Computed values

Formula & System & Theory & Remark & Energy difference from the polar Pca2_1 film, E − E_film(Pca2_1) [meV per formula unit] \\
\hline
magnesium-doped Hf0.5Zr0.5O2, antipolar orthorhombic phase (Pbca), 6.25% of cation sites doped, 3.12% of oxygen sites vacant as compensation & epitaxially strained to the (001) plane of the polar phase at +2% biaxial strain, in its own lowest-energy orientation, single Hf15Zr15Mg2O62 SQS & LDA & not checked against measurements & -22.5 \\